Computed values

Task: estimate the PBE0-D3(BJ)//ωB97X-D3(BJ) result for S atom elimination from MoSF4 upon gas-phase electron capture to leave the MoF4⁻ anion (remark: not checked against measurements).
Answer: reaction threshold energy from thermochemistry at 0 K 1.32 eV

Q: What does r²SCAN on HSE06 geometries give for a vacant Ga site (VGa) in InGaZnO4 (IGZO) (space group P2/m) (Ga and Zn ordered in rows, charge 0, spin 1/2, about C1 symmetry, nucleus: In with 6 O at 2.13 to 2.22 Å, 4.74 Å from the atom with the most spin) (remark: the state is in doubt; the sign means little, as η is near 1)?
A: The e²Qq/h of ¹¹⁵In is 142 MHz.